Q: What does HSE06 give for t-Te (0001) (11.9 Å thin film)?
A: The electron affinity is 5.0 eV.
As measured, Te (P3121) has an electron affinity of 4.44 eV (298 K).

Q: What does PBE give for a nanosheet of BiSbSeTe2?
A: The electron affinity is 4.5 eV.

Task: estimate the PBE+D3(BJ) result for the (0001) surface of alpha-quartz GeO2 (P3221) (7.6 Å film).
Answer: electron affinity 5.5 eV

Task: estimate the HSE06@PBE result for Ga3PAs2 (010) (Imm2) (11.8 Å thin film).
Answer: electron affinity 3.8 eV

Q: What does r2SCAN give for the (001) surface of CdO (Fm-3m) (9.4 Å film)?
A: The electron affinity is 4.7 eV.

Task: estimate the HSE06 result for AlGaNP (11-20) (P3m1) (5.3 Å thin film).
Answer: electron affinity 4.1 eV

Q: What does PBEsol give for γ-Y2Si2O7 (010) (10.8 Å thin film)?
A: The electron affinity is 2.3 eV.

Q: What does HSE06@PBE give for alpha-GeTe (11-20) (R3m) (8.3 Å thin film)?
A: The electron affinity is 3.9 eV.
Experimentally, GeTe (R3m) has an electron affinity of 4.2 eV (2e+20 carriers per cm³, from Al-Al2O3-GeTe junction, tunnelling).